First-principles data

We ran r2SCAN with semicore states on an O atom (bonded to 2 In and 1 Zn at 1.97 to 2.20 Å) in low-density amorphous InGaZnO<sub>4</sub> (4.75 g/cm³) (melt-quench model no. 1, without defects) (remark: such values missed their lab check; a learned potential made the glass) and found that its quadrupole coupling C_Q of ¹⁷O is 5.93 MHz.